NaCl-type SmO, 12 GPa by r²SCAN → electronic density of states near the Fermi level (within about 0.2 eV) 1.119 states/eV per atom, ⟨vF⟩ 1.426 10⁵ m/s, spin polarization near the Fermi level 85.52 %, maximum site-projected spin moment 5.389 μ_B
Nb₂Ta₃Ru₃ in R-3m by r²SCAN → electronic density of states near the Fermi level (within about 0.2 eV) 0.794 states/eV per atom
lutetium nickel borocarbide (LuNi₂B₂C) in I4/mmm, ε_biax = +3% in the (001) plane by LAK → electronic density of states near the Fermi level (within about 0.2 eV) 0.426 states/eV per atom
tungsten phosphide (WP) in I4₁md, under uniaxial strain of +3% in the [100] direction, other dimensions fixed by PBEsol → electronic density of states near the Fermi level (within about 0.2 eV) 0.542 states/eV per atom, ⟨vF⟩ 4.730 10⁵ m/s, strain-induced change in total energy 16.08 meV/atom, applied uniaxial stress (σ > 0 for tension) 11.80 GPa